Calculated properties

* BaCa2Zn2CdSn (No. 160): DFT-LDA density of states within about 0.2 eV of the Fermi level 0.667 states/eV per atom
* ZrW2C2 (No. 71): HSE density of states within about 0.2 eV of the Fermi level 0.368 states/eV per atom
* PuPt2Si2 (No. 129), +1% biaxial strain in the (001) plane: vdW-DF2 (remark: not the ground state) density of states within about 0.2 eV of the Fermi level 1.529 states/eV per atom, spin polarisation near the Fermi level 69.26 %, largest spin moment on one atom 5.081 μB
* CuAuIn3 (No. 10), on the lattice of PdAuIn3: GGA-PBEsol density of states within about 0.2 eV of the Fermi level 0.418 states/eV per atom